Calculated properties

We ran r²SCAN+rVV10 on the (010) face of Ba2Bi2O2S3 (C2/m, #12) (terminated by Ba2Bi2O2S3 over Ba2Bi2O2S3) and found that its calculated Eg(surface) is 0.84 eV.
When the (100) face of calcium tungsten oxide CaWO4 (I41/amd, #141) (terminated by O over CaWO2) is calculated with r2SCAN, the calculated Eg(surface) is 4.62 eV.
When the (0001) surface of CdI2-type TiCl2 (P-3m1) (ending in Cl over Ti) is calculated with r²SCAN+U+rVV10, the calculated Eg(surface) is 2.08 eV.
We ran r2SCAN on the (001) face of Sr3Cu2Fe2O5Se2 (I4/mmm, #139) (terminated by half a plane of Cu over Se) and found that its calculated Eg(surface) is 0.60 eV.